Simulation summary

LAK on r²SCAN geometries run on amorphous In-Ga oxide (In:Ga = 1:5), O atom (bonded to 1 In and 2 Ga; 2.65 Å from the defect) (the higher in coupling of 2 such) at interstitial H (charge -1; as H on metal; nearest metals Ga at 1.6 Å, In at 2.0 Å, In at 3.3 Å, Ga at 3.4 Å and Ga at 3.5 Å) (remark: such values missed their lab check; a learned potential made the glass; usually not the lowest form at this charge) finished: nuclear quadrupole coupling constant C_Q of ¹⁷O = -3.27 MHz